{"compound": "a shorted capacitor of polar (Pca21) ZrO2 (111) between Ru(0001) electrodes", "system": "6 cation planes thick, hcp Ru strained to fit the film, abrupt single-domain model, polarization counted from cubic fluorite, with 1 O added for each outermost cation at its top interface, polarized toward the top interface", "method": "PBEsol with a finer k-mesh on r²SCAN+rVV10 geometries", "remark": "not checked against measurements; includes any change in the interface's reconstruction", "energy relative to the stoichiometric interface (O2 reference at 0 K, uncorrected) [eV per O added]": -2.54}